Simulation summary

crystal  symmetry  functional  remark  formation energy [eV per atom]
InSiO3  P-31m  PBEsol  -  -2.01
hexagonal tantalum vanadium boride TaVB₄  P6/mmm, #191  AM05  doubtful: it includes the strain energy of another functional's geometry  -0.81
orthorhombic intermetallic TaAgInSn  Pmmm, #47  PBEsol  -  0.20
ScRhAu2  P4/mmm  LDA  -  -0.74
rhombohedral ordered Ge₀.₃₇₅Si₀.₆₂₅  R3m, #160  PBEsol  -  0.02
trigonal Zn₂BeSe₂Te  P3m1, #156  PET-OMAD-S (machine-learned potential)  -  -0.58
trigonal Ti₂Hf₂CN₃  P3m1, #156  PBEsol  -  -1.52
tetragonal potassium tantalum nitride KTaN₂  I4̄2d, #122  r2SCAN  -  -1.11
trigonal MoHfS₂Te₂  P3m1, #156  HSE06  doubtful: it includes the strain energy of another functional's geometry  -0.78
In7As2Sb5  R3m  optB88-vdW  doubtful: it includes the strain energy of another functional's geometry  -0.10
KYSe2  P-3m1  optB88-vdW  -  -1.85
rhombohedral silver iridium sulfide AgIrS₂  R3m, #160  r²SCAN+D3(BJ)-ATM  doubtful: it includes the strain energy of another functional's geometry  -0.32
trigonal Ga₂In₄N₃As₃  P3m1, #156  vdW-DF3-opt2  -  0.03
tetragonal cadmium tin sulfide Cd₄SnS₅  I4/mmm, #139  LDA  -  -0.72
monoclinic ThLi₂GeSe₃S  Pm, #6  PET-MAD-S 1.6 (machine-learned potential)  -  -1.39
monoclinic rubidium ruthenium oxide Rb₄RuO₄  C2/m, #12  SCAN+rVV10  doubtful: it includes the strain energy of another functional's geometry  -1.44